Calculated properties

TiZrSe3S in Amm2, orthorhombic by GGA-PBEsol => avg. distance from Se to its 3 NNs 2.591 Å
Bi4AsSe4Br in C2/m, monoclinic by PBE+D3(BJ) => avg. distance from Se to its 3 NNs 2.873 Å
ZrHf3Se2S2Te4 in Cm, monoclinic by PBE+D3(BJ) => avg. distance from Se to its 3 NNs 2.672 Å, avg. distance from S to its 3 NNs 2.540 Å
Bi2Sb2SSe5 in Pm, monoclinic by PBE+D3(BJ) => avg. distance from Se to its 3 NNs 2.903 Å
Ge4STe2Se in Pm, monoclinic by rVV10 => avg. distance from Se to its 3 NNs 2.639 Å, avg. distance from Te to its 3 NNs 2.819 Å
Sb4SeS3I4 in Pm by PBE+D3(BJ) => avg. distance from Se to its 3 NNs 2.740 Å, avg. distance from S to its 3 NNs 2.630 Å